DFT results

compound & functional & μ [D] \\
\hline
gaseous Mo(OSi(OSiH3)3)F5 & ωB97X-D3(BJ) & 3.52 \\